Calculated properties

Q: What does r2SCAN shifted to the HSE06 gap give for trigonal PbKCsF₆ in P312?
A: The static index of refraction (electronic only) is 1.42, the electronic dielectric constant is 2.01, the refractive index n (λ = 589 nm) is 1.43, the zero-frequency electronic birefringence Δn(0) is 0.011, the Δn(589 nm) is 0.012 and the V-number is 51.

Task: estimate the r2SCAN+rVV10 shifted to the HSE06 gap result for rhombohedral Cr₂Tl₃O₈ in R3̄m.
Answer: static index of refraction (electronic only) 2.79, electronic dielectric constant 7.81, refractive index n (λ = 589 nm) 2.61, zero-frequency electronic birefringence Δn(0) 0.294, Δn(589 nm) 0.275 and absorption threshold for vertical transitions at α = 1 μm⁻¹ 0.91 eV

Q: What does r2SCAN shifted to the HSE06 gap with spin–orbit coupling give for monoclinic Pb₃GeBr₆Cl₂ in C2/m?
A: The static index of refraction (electronic only) is 2.28, the electronic dielectric constant is 5.21, the refractive index n (λ = 589 nm) is 2.47, the zero-frequency electronic birefringence Δn(0) is 0.097, the Δn(589 nm) is 0.138 and the absorption threshold for vertical transitions at α = 1 μm⁻¹ is 2.57 eV.

Task: estimate the r2SCAN shifted to the HSE06 gap result for Na4PrEr3S8 in R-3m.
Answer: static index of refraction (electronic only) 2.22, electronic dielectric constant 4.94, refractive index n (λ = 589 nm) 2.33, zero-frequency electronic birefringence Δn(0) 0.119, Δn(589 nm) 0.148 and V-number 15

Q: What does r2SCAN shifted to the HSE06 gap give for NaLiB4O7 in Fdd2?
A: The static index of refraction (electronic only) is 1.57, the electronic dielectric constant is 2.47, the refractive index n (λ = 589 nm) is 1.58, the zero-frequency electronic birefringence Δn(0) is 0.047, the Δn(589 nm) is 0.048 and the V-number is 90.

Task: estimate the r2SCAN+U shifted to the HSE06 gap result for rhombohedral AcCr₃B₄O₁₂ in R32.
Answer: static index of refraction (electronic only) 1.89, electronic dielectric constant 3.57, refractive index n (λ = 589 nm) 1.92, zero-frequency electronic birefringence Δn(0) 0.078, Δn(589 nm) 0.084 and V-number 42

Q: What does r2SCAN shifted to the HSE06 gap give for monoclinic AuGeAs in C2?
A: The static index of refraction (electronic only) is 4.72, the electronic dielectric constant is 22.3, the refractive index n (λ = 589 nm) is 5.12, the zero-frequency electronic birefringence Δn(0) is 1.586, the Δn(589 nm) is 1.122 and the absorption threshold for vertical transitions at α = 1 μm⁻¹ is 0.77 eV.

Q: What does r2SCAN+rVV10 shifted to the HSE06 gap give for monoclinic GaFr₃O₃ in C2/m?
A: The static index of refraction (electronic only) is 1.89, the electronic dielectric constant is 3.57, the refractive index n (λ = 589 nm) is 1.93, the zero-frequency electronic birefringence Δn(0) is 0.049, the Δn(589 nm) is 0.056 and the V-number is 28.

Q: What does r2SCAN+U shifted to the HSE06 gap give for monoclinic SrFe₃O₁₃P₃ in P2₁/m?
A: The static index of refraction (electronic only) is 1.81, the electronic dielectric constant is 3.28, the refractive index n (λ = 589 nm) is 1.87, the zero-frequency electronic birefringence Δn(0) is 0.035, the Δn(589 nm) is 0.046 and the V-number is 19.

Q: What does r2SCAN shifted to the HSE06 gap give for LuCuB5O10 in Ibam?
A: The static index of refraction (electronic only) is 1.68, the electronic dielectric constant is 2.81, the refractive index n (λ = 589 nm) is 1.69, the zero-frequency electronic birefringence Δn(0) is 0.107, the Δn(589 nm) is 0.115 and the V-number is 71.

Q: What does r2SCAN shifted to the HSE06 gap with spin–orbit coupling give for triclinic Bi₂Ba₃F₁₂ in P1?
A: The static index of refraction (electronic only) is 1.64, the electronic dielectric constant is 2.70, the refractive index n (λ = 589 nm) is 1.66, the zero-frequency electronic birefringence Δn(0) is 0.033, the Δn(589 nm) is 0.037 and the V-number is 46.

Task: estimate the r2SCAN+rVV10 shifted to the HSE06 gap result for monoclinic VCaTlS₄ in P2₁/m.
Answer: static index of refraction (electronic only) 2.58, electronic dielectric constant 6.68, refractive index n (λ = 589 nm) 2.89, zero-frequency electronic birefringence Δn(0) 0.030, Δn(589 nm) 0.108 and absorption threshold for vertical transitions at α = 1 μm⁻¹ 2.60 eV